formula & space group & theory & volume [Å^3/atom] \\
\hline
Cd$_2$SeS & Pmn2$_1$ & GGA-PBEsol & 26 \\